First-principles data

Ga3Al2N4P [#8] by r2SCAN+SOC => calculated band gap 0.80 eV
ordered ZnSiP1.5As0.5 [#5] by LDA => calculated band gap 1.06 eV
ZrNb2CN2 [#107] by HSE06 => calculated band gap 0.00 eV
Nb2VCN2 [#8] by PBEsol+DMFT => calculated band gap 0.00 eV
Nb4B2SnS [#187] by rVV10 => calculated band gap 0.00 eV
Heusler TaCo2Al, ε_biax = -1.5% in the (001) plane by M06-SX => calculated band gap 0.00 eV
BiF3 [Cmcm] by GW (G0W0@HSE06) => calculated band gap 7.65 eV
Cs2K2BeAs2 [#166] by RS-DDH => calculated band gap 1.80 eV
Fr2Li3I5 [C2/m] by r2SCAN => calculated band gap 4.28 eV
ScRhCd4 [#216] by HSE06 (remark: doubtful: the gap is so narrow that the bands may be crossed or inverted) => calculated band gap 0.05 eV
TiNb2MoN4 [#156] by HSE06 => calculated band gap 0.00 eV
Rb2LiBi [Cmcm], -2% biaxial strain in the (001) plane by HSE06 => calculated band gap 0.86 eV
Ag2Cu2TiTe4 [#121], (001) plane strained biaxially by +1.5%, remaining dimensions unchanged by r2SCAN0 => calculated band gap 2.45 eV
Sn4S6SeTe [R3m] by r2SCAN => calculated band gap 0.58 eV
GaAlInB2N5 [#8], ε_biax = -2.4% in the (001) plane by QSGW => calculated band gap 3.87 eV
CsPbBr3 [#167], (0001) plane strained biaxially by +3%, remaining dimensions unchanged by ωB97X => calculated band gap 6.76 eV
Cs2SrSnTe4 [#121] by HSE06 => calculated band gap 2.17 eV
half-Heusler TiPtGe, (001) plane strained biaxially by +1.6%, remaining dimensions unchanged by HSE06 => calculated band gap 1.54 eV
Ba2Sr2Ti2Se5S3 [P1] by PBEsol => calculated band gap 1.84 eV
ordered GaSe0.75S0.25 [#186], ε_biax = -2.4% in the (0001) plane by r2SCAN+D3(BJ) => calculated band gap 1.81 eV
ordered Mg0.25Hg0.25Zn0.5Te [#156], ε_biax = -3% in the (0001) plane by HSE06 => calculated band gap 1.26 eV
ordered Pt5In0.5Ga0.5 [#12] by OFR2 => calculated band gap 0.00 eV
WNbO4 [Imm2] by r2SCAN => calculated band gap 0.00 eV
Fe2Ni3Pt [P4/mmm] by r2SCAN => calculated band gap 0.00 eV
NiCoO2 [#166], ε_biax = +2.4% in the (0001) plane by HSE06 => calculated band gap 0.00 eV
TaMnFeSn [F-43m] by HISS => calculated band gap 1.74 eV
inverse spinel Mg2SnO4 [#74] by HSE06 => calculated band gap 4.46 eV
BaCuZnAs2 [#119] by HSE06 => calculated band gap 0.00 eV
Ga3PSb2 [P3m1] by optB86b-vdW => calculated band gap 0.00 eV
ordered Cd0.5Hg0.25Zn0.25S [#156] by DD-RSH-CAM => calculated band gap 2.10 eV
ordered AlAs0.8Sb0.2 [#44], at the lattice parameters of Ga5As4Sb by v2-sregTM => calculated band gap 1.04 eV
LaRhPt [#74] by PBEsol => calculated band gap 0.00 eV